Computed values

PBE predicts that the (001) surface of Ru3Rh [Cmcm] (6.5 Å film) has a mean NN distance of 2.603 Å, a film thickness measured between the outermost atomic centers of 4.311 Å and a minimum atomic pair distance r_min of 2.582 Å.
PBE predicts that the (001) surface of MoSi2-type Hf₂Cu (d_slab = 22.3 Å) has a mean NN distance of 2.827 Å, a film thickness measured between the outermost atomic centers of 20.04 Å and a minimum atomic pair distance r_min of 2.782 Å.